Calculated properties

crystal & space group & case & method & remark & result \\
\hline
parallel bilayer of GaSe-type AlSe on HfSe2 with its upper layer shifted 5/6 of the cell's long diagonal from AbC CaaC stacking & - & A/B/C positions listed from the lowest plane, anions capitalized, commensurate cell from straining to a common lattice, AbC AbbA is at 1/3 & r2SCAN+rVV10 & not checked against measurements & energy relative to AbC AbbA stacking 45.81 meV per unit cell; interlayer distance between facing atomic planes 3.597 Å; dipole potential step (upper vacuum relative to lower vacuum) 85.8 mV \\
amorphous GaZnO_x (Ga/Zn = 2/1) & - & O atom (bonded to 3 Ga; 3.28 Å from the defect) at an O vacancy (charge +2; the missing O was bonded to 3 Ga; nearest metals Ga at 2.0 Å, Ga at 2.5 Å, Ga at 3.1 Å, Ga at 3.5 Å and Ga at 3.5 Å) & r²SCAN & not checked against measurements; a learned potential made the glass; without the cell's charged background, about 0.2 eV higher per unit of positive charge; with the core hole its sign may differ & initial-state contribution to the O 1s binding energy shift from the average over O atoms in the defect-free film -0.15 eV; initial-state O 1s core-level binding energy shift relative to the same atom in the defect-free structure -0.14 eV \\
wurtzite ZnO & P63mc & Pd on Zn's site, charge 0, spin 1, about Cs symmetry, nucleus: Zn with 4 O at 1.96 to 1.98 Å, 3.16 Å from the atom with the most spin, mean of 2 alike & DD-PBE0 on HSE06 geometries & the isotropic part lacks core polarization & isotropic hyperfine coupling constant of ⁶⁷Zn -1.71 MHz; ⁶⁷Zn anisotropic hyperfine constant b (A∥ = a + 2b) -0.34 MHz \\
ferroelectric lithium metaniobate & R3c & Cu atom occupying a Nb lattice site, at the chemical-potential limit giving the lowest formation energy, Δμ(Cu) = -0.47 eV, Δμ(Nb) = -7.72 eV (elemental references) & r2SCAN with HSE06 band edges & not checked against measurements & defect formation energy of the -3 charge state for EF at the valence band edge 10.33 eV; defect formation energy of the -4 charge state for EF at the valence band edge 14.18 eV; defect formation energy at mid-gap 2.65 eV \\
reaction in which OH⁻ cleaves the Hf–N bond of HfF3-NH2, a model fragment of an oxidised hafnium nitride surface, in an aqueous medium & - & 3 more waters included explicitly, 1 mol dm⁻³ etchant, proceeds by hydrolysis & r2SCAN-D4/SMD//B3LYP-D4 & this method missed its lab check; includes the metal's uptake of water; the metal may hold too few waters & ΔGRC relative to isolated reactants (T = 25 °C) -196.1 kJ/mol; Gibbs free energy of activation for Hf–N bond cleavage at 25 °C relative to the separated reactants -148.7 kJ/mol; Gibbs free energy change from the separated reactants to the product complex at 25 °C -192.1 kJ/mol \\
hydroxylated (0001) slab of hexagonal La2O3 (OH coverage: 10.0 nm⁻²) & - & C atom (bonded to O and 2 C, and to O of the surface) of intact adsorbed hexafluoroacetylacetone (enol), areal coverage of 0.83 per square nanometer & r2SCAN ΔSCF on r2SCAN+rVV10 geometries & its lab check passed, but had no case like this; one of several forms of this termination; the surface is metastable, as it has a lower form; a bond of the surface opens; a little less sure, as it converged slowly & EB(C 1s) (adsorbate-free surface E_vac = 0, calibrated to one experimental line) 292.02 eV \\
alpha-cristobalite SiO2 (101) surface carrying 4.9 × 10¹⁴ single silanols/cm² & - & band of the bend of OH bonded to Si (mixed with the Si-O stretch of OH bonded to Si; motion of the slab's own bonds; 4 modes per cell) at the reacting site before the step O-H* + RuCpEt(CO)2 → O-Ru(C5H5)(CO)2* + C2H6, 1.6 nm² per periodic cell & r2SCAN+rVV10 & - & contrib. of named motion to band 61 % \\
dissociation Al(C2H5)(acac)* → Al(C2H5)* + acac* on the Al/Ru-terminated RuAl(110) surface & - & acac: acetylacetonate & rev-vdW-DF2 & this method puts whole depositions too far uphill & ΔEr (each adsorbed species calculated separately) 0.57 eV \\
gaseous ZrCl3(OMe) & - & name: trichloro(methoxo)zirconium & binary-encounter-Bethe (BEB) theory on G0W0 levels//ωB97X-D3(BJ) & not checked against measurements & total cross section for ionization by electron impact at 12 eV 0.0984 Å²; total cross section for ionization by electron impact at 15 eV 2.48 Å²; total cross section for ionization by electron impact at 20 eV 6.94 Å²; total cross section for ionization by electron impact at 30 eV 13.0 Å²; total cross section for ionization by electron impact at 50 eV 17.8 Å²; total cross section for ionization by electron impact at 70 eV 18.8 Å² \\
short-circuited Ru(0001)/wurtzite AlN(0001)/Ru(0001) capacitor & - & 8 cation planes thick, hcp Ru strained to fit the film, abrupt single-domain model, with 1/3 N removed for each outermost cation at its top interface & PBEsol on r2SCAN+rVV10 geometries & not checked against measurements & energy difference between polarization states (up minus down) 0.36 J m-2 \\
CdF2 (111) surface & - & reaction Cd* + 2 F* + CH3OH(g) → Cd vacancy + CdF(OCH3)(g) + HF(g) at a top Cd atom (originally bonded to 7 F), 1.50 nm² slab cell & RPBE//r2SCAN+rVV10 & r2SCAN+rVV10 missed its lab check on which materials etch & overall reaction energy, normalised to the number of atoms removed 2.83 eV \\
initially bare Rh(111), after adsorbing 12.1 Cl per nm² & - & 0.75 nm² cell & RPBE//r2SCAN+rVV10 & a rebuilt layer, which a real surface needn't reach; r2SCAN+rVV10 missed its lab check on level shifts; r2SCAN+rVV10's magnetism here may be an artefact & work function Φ 6.73 eV; work function shift with respect to the unmodified surface 1.75 eV \\
polar orthorhombic (Pca21) ZrO2 with Sn on 6.25% of the cation sites & - & coherent with the (111) plane of the polar phase at 0% biaxial strain, in its own most stable orientation, one SQS supercell (Zr30Sn2O64) & GGA-PBEsol & not checked against measurements & energy relative to the polar orthorhombic Pca2_1 film 0.0 meV per formula unit \\
zircon (ZrSiO4) & - & Ni atom occupying a Si lattice site & r²SCAN & - & number of unpaired electrons per defect of charge -1 3; number of unpaired electrons per defect of charge -2 2; number of unpaired electrons per defect of charge -3 1; Ni local moment for q = -1 (PAW sphere) 1.95 μB; Ni local moment for q = -2 (PAW sphere) 1.61 μB; Ni local moment for q = -3 (PAW sphere) 0.96 μB \\
molybdenum monocarbide & P-6m2 & Na atom occupying a Mo lattice site & optB86b-vdW on r2SCAN geometries & not checked against measurements & solution energy of Na relative to bulk Na and bulk Mo 5.81 eV \\
ZB AlN containing 12.5% lithium and 12.5% phosphorus (cation basis) & - & stress-free, Al36Li6P6N48 SQS supercell, one configuration & DFT-LDA & not checked against measurements & unit-cell parameter a 4.313 Å \\
a shorted capacitor of polar (Pca21) Hf0.5Zr0.5O2 (001) between W(110) electrodes & - & 8 cation planes thick, ordered alloy, bcc W strained to fit the film, abrupt single-domain model, polarization counted from cubic fluorite, with Hf in place of all the outermost cations at its top interface & PBEsol on r2SCAN+rVV10 geometries & not checked against measurements; such voltages were far off in lab checks, mostly with the wrong sign & internal bias voltage at zero displacement field (top minus bottom electron barrier height) -0.06 V \\
amorphous InGaZnO4 cooled from the melt at 270 K/ps & - & metal with a share of the trapped electrons at an O vacancy holding one H (charge -1; with two electrons trapped on metals) & r²SCAN & such values missed their lab check, which had only other elements; a learned potential made the glass; most sites may ionize in a larger cell; some sites aren't minima in HSE06; most sites include a lasting rearrangement of the glass; most sites are probably less stable than at charge +1 & mean magnitude of the ¹¹⁵In quadrupolar coupling constant C_Q over the 7 sites coordinated by 5 O 265 MHz \\
amorphous In-Ga-Zn oxide (In:Ga:Zn = 1:1:4) & - & O atom (bonded to 4 Zn; 3.89 Å from the defect) at an O vacancy (charge +2; the missing O was bonded to 1 Ga and 2 Zn; nearest metals Zn at 2.1 Å, Zn at 2.3 Å, Ga at 2.9 Å, Zn at 3.1 Å and Zn at 3.2 Å) & HSE06 on r2SCAN geometries & such values missed their lab check; a learned potential made the glass; the sign means little, as η is near 1 & ¹⁷O quadrupole coupling constant (C_Q) 2.41 MHz \\
single Pd adatom at an A step (with a square microfacet) of Al(111) & - & - & RPBE & the same calculation in r2SCAN+rVV10 missed its lab check on metal adatoms; the adatom is metastable, as it's lower once it enters or rearranges the surface & adatom binding energy at the foot of the step, relative to the free atom (negative if bound) -4.457 eV \\
diamond (carbon) & - & pair made of a substitutional S dopant and a substitutional S dopant, charge -1, spin 1/2, about Cs symmetry, nucleus: C with 4 C at 1.48 to 1.56 Å, 2.43 Å from the atom with the most spin, mean of 2 alike & HSE & - & smallest-magnitude principal component of the carbon-13 HFC tensor 31.0 MHz; principal ¹³C hyperfine coupling constant of intermediate magnitude 31.7 MHz; ¹³C hyperfine principal value Azz (largest in magnitude) 36.7 MHz; core spin-polarisation contribution to the ¹³C Fermi contact term 0.32 MHz \\
zirconium trialuminide & I4/mmm & pair made of C at an interstitial site and an Al-site vacancy, vacancy at the Al 4c position of the D023 structure & r2SCAN + defect scattering theory & not checked against measurements & direction-averaged residual resistivity per atomic percent in the dilute limit 20.8 μΩ cm per at.%; Δρ0,a/c in the dilute limit 12.5 μΩ cm per at.%; out-of-plane (c-axis) residual resistivity per at.%, dilute limit 37.4 μΩ cm per at.% \\
amorphous Ga2O3 & - & Ga atom (bonded to 4 O at 1.83 to 1.93 Å), melt-quench model no. 6, without defects & r2SCAN with semicore states & such values missed their lab check; a learned potential made the glass & ⁷¹Ga C_Q 17.8 MHz \\
4H-SiC & P63mc & Mg on Si's site next to interstitial O, in its lowest form at each charge & r²SCAN & not checked against measurements & lowest eigenvalue of the elastic dipole tensor in charge state 0 (positive for lattice expansion) 13.6 eV; median of the three elastic dipole tensor eigenvalues for the defect with charge 0 (positive when the crystal tends to expand) 18.3 eV; elastic dipole tensor, max. principal value (q = 0, > 0 for expansion) 35.9 eV \\